compound, space group, method, remark, energy of mixing from V and Hf in the Im-3m structure [meV/atom]
HfV intermetallic, Pm-3m, DFT-LDA, doubtful: it includes the strain energy of another functional's geometry, 219.9